DFT results

SCAN gives La2CoPdGe4Si2 (space group P4mm, tetragonal) (1 + 1 superlattice) a density of states N(E) averaged over approximately EF ± 0.4 eV of 0.329 states/eV per atom.
DFT (PBEsol) gives intermetallic IrNi4 (space group I4/m, tetragonal) a density of states N(E) averaged over approximately EF ± 0.4 eV of 1.664 states/eV per atom, a DOS spin polarization near EF of -8.20 % and a maximum local spin moment of 0.264 Bohr magnetons.
WC predicts that TaMoRu2Si2 (space group Pmm2) (1 + 1 superlattice) has a density of states N(E) averaged over approximately EF ± 0.4 eV of 0.509 states/eV per atom.
r2SCAN+rVV10 predicts that the tungsten hafnium vanadium sulfide W2HfVS8 (space group Pmm2, orthorhombic) (1 + 1 superlattice) (remark: doubtful: the average over energy may be far from the value at the Fermi level itself, and can even change the other way) has a density of states N(E) averaged over approximately EF ± 0.4 eV of 0.459 states/eV per atom.
N12 gives LaRuAl3 (space group Pm-3m) a density of states N(E) averaged over approximately EF ± 0.4 eV of 0.467 states/eV per atom.
mBEEF gives MnSeS (space group P-3m1, trigonal) (2 + 2 superlattice) a density of states N(E) averaged over approximately EF ± 0.4 eV of 0.208 states/eV per atom, a DOS spin polarization near EF of 73.75 % and a maximum local spin moment of 3.332 Bohr magnetons.
HSE06 hybrid DFT predicts that Ta3Zn (space group Pm-3n) has a density of states N(E) averaged over approximately EF ± 0.4 eV of 0.915 states/eV per atom.
r2SCAN+D3(BJ) gives Ti2Mo2S5Se3 (space group Cm, monoclinic) a density of states N(E) averaged over approximately EF ± 0.4 eV of 0.524 states/eV per atom.
DFT (PBEsol) gives Fe4Ni2AlGa (space group P-4m2) (1 + 1 superlattice) a density of states N(E) averaged over approximately EF ± 0.4 eV of 0.701 states/eV per atom, a DOS spin polarization near EF of -27.44 %, a maximum local spin moment of 2.589 Bohr magnetons, a magnetocrystalline anisotropy per atom (positive favours an easy axis over an easy plane) of 0.000 meV per atom, a magnetocrystalline anisotropy energy density (positive for an easy axis) of 0.003 MJ/m³ and a local orbital moment on the most magnetic species of 0.041 Bohr magnetons.
r2SCAN meta-GGA predicts that SrAlBi2 (space group P4/mmm) has a density of states N(E) averaged over approximately EF ± 0.4 eV of 0.411 states/eV per atom.
DFT (PBEsol) gives Hf6CN (space group P312, trigonal) a density of states N(E) averaged over approximately EF ± 0.4 eV of 0.698 states/eV per atom.
SCAN gives intermetallic HfAg (space group P4/nmm, tetragonal) a density of states N(E) averaged over approximately EF ± 0.4 eV of 0.488 states/eV per atom.